First-principles data

Co9YSi4 (space group I4/mcm) was studied in r2SCAN, where its crystallographic density Dx equals 7.20 g/cc.